Calculations on wurtzite GaN doped with 4.17% Y on the cation sites (stress-free, one quasi-random Ga46Y2N48 cell) with r2SCAN+rVV10 yield a mean in-plane Born effective charge of Ga (plane normal to c) of 2.64 e, a mean transverse (Born) effective charge Z*T of Ga for displacement and polarization along c of 2.77 e, a mean in-plane Born effective charge of Y (plane normal to c) of 3.22 e, a mean transverse (Born) effective charge Z*T of Y for displacement and polarization along c of 3.46 e, a mean in-plane Born effective charge of N (plane normal to c) of -2.67 e and a mean transverse (Born) effective charge Z*T of N for displacement and polarization along c of -2.80 e.
Calculations on wurtzite GaN doped with 16.7% Sc on the cation sites ((0001) film at +2% biaxial strain, one quasi-random Ga40Sc8N48 cell) with r2SCAN+rVV10 yield a mean in-plane Born effective charge of Ga (plane normal to c) of 2.70 e, a mean transverse (Born) effective charge Z*T of Ga for displacement and polarization along c of 2.80 e, a mean in-plane Born effective charge of Sc (plane normal to c) of 2.97 e, a mean transverse (Born) effective charge Z*T of Sc for displacement and polarization along c of 3.38 e, a mean in-plane Born effective charge of N (plane normal to c) of -2.74 e and a mean transverse (Born) effective charge Z*T of N for displacement and polarization along c of -2.89 e.
Calculations on wz-GaN:Zn,Si with 8.33% Zn and 8.33% Si as percentages of all cation sites ((0001) film at -2% biaxial strain, one quasi-random Ga40Zn4Si4N48 cell) with r2SCAN+rVV10 yield a mean in-plane Born effective charge of Ga (plane normal to c) of 2.62 e, a mean transverse (Born) effective charge Z*T of Ga for displacement and polarization along c of 2.78 e, a mean in-plane Born effective charge of Zn (plane normal to c) of 1.81 e, a mean transverse (Born) effective charge Z*T of Zn for displacement and polarization along c of 2.01 e, a mean in-plane Born effective charge of Si (plane normal to c) of 3.15 e and a mean transverse (Born) effective charge Z*T of Si for displacement and polarization along c of 3.31 e.
Calculations on wz-GaN:Ca,Zr with 12.5% Ca and 12.5% Zr as percentages of all cation sites (stress-free, one quasi-random Ga36Ca6Zr6N48 cell) with r2SCAN+rVV10 yield a mean in-plane Born effective charge of Ga (plane normal to c) of 2.71 e, a mean transverse (Born) effective charge Z*T of Ga for displacement and polarization along c of 2.80 e, a mean in-plane Born effective charge of Zr (plane normal to c) of 3.78 e, a mean transverse (Born) effective charge Z*T of Zr for displacement and polarization along c of 4.18 e, a mean in-plane Born effective charge of Ca (plane normal to c) of 2.16 e and a mean transverse (Born) effective charge Z*T of Ca for displacement and polarization along c of 2.28 e.
With r2SCAN+rVV10, we obtain for wz-GaN:Ca,Zr with 25% Ca and 25% Zr as percentages of all cation sites (stress-free, one quasi-random Ga24Ca12Zr12N48 cell) a mean in-plane Born effective charge of Ga (plane normal to c) of 2.78 e, a mean transverse (Born) effective charge Z*T of Ga for displacement and polarization along c of 2.85 e, a mean in-plane Born effective charge of Ca (plane normal to c) of 2.20 e, a mean transverse (Born) effective charge Z*T of Ca for displacement and polarization along c of 2.30 e, a mean in-plane Born effective charge of Zr (plane normal to c) of 3.77 e and a mean transverse (Born) effective charge Z*T of Zr for displacement and polarization along c of 4.05 e.
With r2SCAN+rVV10, we obtain for wurtzite GaN doped with 8.33% In on the cation sites ((0001) film at -2% biaxial strain, one quasi-random Ga44In4N48 cell) a mean in-plane Born effective charge of Ga (plane normal to c) of 2.62 e, a mean transverse (Born) effective charge Z*T of Ga for displacement and polarization along c of 2.78 e, a mean in-plane Born effective charge of In (plane normal to c) of 2.73 e, a mean transverse (Born) effective charge Z*T of In for displacement and polarization along c of 2.88 e, a mean in-plane Born effective charge of N (plane normal to c) of -2.63 e and a mean transverse (Born) effective charge Z*T of N for displacement and polarization along c of -2.79 e.
Calculations on wurtzite GaN doped with 16.7% Lu on the cation sites ((0001) film at +1% biaxial strain, one quasi-random Ga40Lu8N48 cell) with r2SCAN+rVV10 yield a mean in-plane Born effective charge of Ga (plane normal to c) of 2.69 e, a mean transverse (Born) effective charge Z*T of Ga for displacement and polarization along c of 2.78 e, a mean in-plane Born effective charge of Lu (plane normal to c) of 2.82 e, a mean transverse (Born) effective charge Z*T of Lu for displacement and polarization along c of 3.25 e, a mean in-plane Born effective charge of N (plane normal to c) of -2.71 e and a mean transverse (Born) effective charge Z*T of N for displacement and polarization along c of -2.86 e.
Calculations on wurtzite Ga0.75Sc0.25N doped with 4.17% In on the cation sites (stress-free, one quasi-random Ga34Sc12In2N48 cell) with r2SCAN+rVV10 yield a mean in-plane Born effective charge of Ga (plane normal to c) of 2.70 e, a mean transverse (Born) effective charge Z*T of Ga for displacement and polarization along c of 2.79 e, a mean in-plane Born effective charge of Sc (plane normal to c) of 3.02 e, a mean transverse (Born) effective charge Z*T of Sc for displacement and polarization along c of 3.30 e, a mean in-plane Born effective charge of In (plane normal to c) of 2.77 e and a mean transverse (Born) effective charge Z*T of In for displacement and polarization along c of 2.95 e.
With r2SCAN+rVV10, we obtain for tetragonal (P42/nmc) ZrO2 with Ga on 6.25% of the cation sites, Sc on 6.25% of the cation sites and compensating vacancies on 3.12% of the O sites (stress-free, one quasi-random Zr28Ga2Sc2O62 cell) an average Born effective charge of Ga of 3.26 e, an average Born effective charge of Zr of 5.37 e, an average Born effective charge of Sc of 3.95 e and an average Born effective charge of O of -2.66 e.
Calculations on wz-GaN:Zn,Zr with 25% Zn and 25% Zr as percentages of all cation sites (stress-free, one quasi-random Ga24Zn12Zr12N48 cell) with r2SCAN+rVV10 yield a mean in-plane Born effective charge of Ga (plane normal to c) of 2.77 e, a mean transverse (Born) effective charge Z*T of Ga for displacement and polarization along c of 2.86 e, a mean in-plane Born effective charge of Zn (plane normal to c) of 1.94 e, a mean transverse (Born) effective charge Z*T of Zn for displacement and polarization along c of 2.03 e, a mean in-plane Born effective charge of Zr (plane normal to c) of 3.95 e and a mean transverse (Born) effective charge Z*T of Zr for displacement and polarization along c of 4.44 e.
Calculations on tetragonal (P42/nmc) Hf0.5Zr0.5O2 with Ga on 18.8% of the cation sites and compensating vacancies on 4.69% of the O sites (stress-free, one quasi-random Hf13Zr13Ga6O61 cell) with r2SCAN+rVV10 (remark: the tetragonal cell is distorted, and is tetragonal only on average) yield an average Born effective charge of Ga of 3.34 e, an average Born effective charge of Hf of 5.13 e, an average Born effective charge of Zr of 5.20 e and an average Born effective charge of O of -2.53 e.
Calculations on wurtzite GaN doped with 8.33% Gd on the cation sites ((0001) film at 0% biaxial strain, one quasi-random Ga44Gd4N48 cell) with r2SCAN+rVV10 yield a mean in-plane Born effective charge of Ga (plane normal to c) of 2.66 e, a mean transverse (Born) effective charge Z*T of Ga for displacement and polarization along c of 2.78 e, a mean in-plane Born effective charge of Gd (plane normal to c) of 3.18 e, a mean transverse (Born) effective charge Z*T of Gd for displacement and polarization along c of 3.47 e, a mean in-plane Born effective charge of N (plane normal to c) of -2.71 e and a mean transverse (Born) effective charge Z*T of N for displacement and polarization along c of -2.84 e.
With r2SCAN+rVV10, we obtain for wurtzite GaN doped with 16.7% B on the cation sites ((0001) film at +1% biaxial strain, one quasi-random Ga40B8N48 cell) a mean in-plane Born effective charge of Ga (plane normal to c) of 2.62 e, a mean transverse (Born) effective charge Z*T of Ga for displacement and polarization along c of 2.77 e, a mean in-plane Born effective charge of B (plane normal to c) of 2.37 e, a mean transverse (Born) effective charge Z*T of B for displacement and polarization along c of 2.39 e, a mean in-plane Born effective charge of N (plane normal to c) of -2.58 e and a mean transverse (Born) effective charge Z*T of N for displacement and polarization along c of -2.70 e.
With r2SCAN+rVV10, we obtain for wurtzite GaN with Yb on 16.7% of the cation sites (stress-free, one quasi-random Ga40Yb8N48 cell) a mean in-plane Born effective charge of Ga (plane normal to c) of 2.67 e, a mean transverse (Born) effective charge Z*T of Ga for displacement and polarization along c of 2.77 e, a mean in-plane Born effective charge of Yb (plane normal to c) of 2.93 e, a mean transverse (Born) effective charge Z*T of Yb for displacement and polarization along c of 3.27 e, a mean in-plane Born effective charge of N (plane normal to c) of -2.71 e and a mean transverse (Born) effective charge Z*T of N for displacement and polarization along c of -2.86 e.
Calculations on Hf0.5Zr0.5O2 with the monoclinic P21/c structure, Ga acceptors on 6.25% of the cation sublattice, O-site vacancies (1.56%) providing charge compensation (clamped to the polar phase's (111) plane at +3% biaxial strain, in its own lowest orientation, one quasi-random Hf15Zr15Ga2O63 cell) with r2SCAN+rVV10 yield an average Born effective charge of Ga of 3.50 e, an average Born effective charge of Hf of 5.16 e, an average Born effective charge of Zr of 5.25 e and an average Born effective charge of O of -2.59 e.
Calculations on wurtzite GaN doped with 33.3% Lu on the cation sites ((0001) film at +3% biaxial strain, one quasi-random Ga32Lu16N48 cell) with r2SCAN+rVV10 yield a mean in-plane Born effective charge of Ga (plane normal to c) of 2.76 e, a mean transverse (Born) effective charge Z*T of Ga for displacement and polarization along c of 2.83 e, a mean in-plane Born effective charge of Lu (plane normal to c) of 2.82 e, a mean transverse (Born) effective charge Z*T of Lu for displacement and polarization along c of 3.39 e, a mean in-plane Born effective charge of N (plane normal to c) of -2.78 e and a mean transverse (Born) effective charge Z*T of N for displacement and polarization along c of -3.02 e.